crystal	system	method	remark	log10 uptake-rate ratio, Ru(0001) over AlN, at 150 °C (lower bound)	upper bound for the uptake rate on Ru(0001) relative to that on AlN, as log10, at 150 °C
bare Ru(0001) versus AlN(0001), with NH2 on three in four of the top Al atoms and NH3 on the rest	initial uptake of (benzene)(1,3-cyclohexadiene)ruthenium with no inhibitor, precursor at 10 Pa	transition-state theory on r2SCAN+rVV10 (no better than guessing on published processes)	this method missed its lab check on sticking probabilities; first steps on ideal surfaces, not a film's selectivity; the limits are for a further step that takes 1 s or no time; this approach missed its lab check on selectivity; uptake on AlN may be too low; uptake on Ru(0001) may be too high	26.3	27.7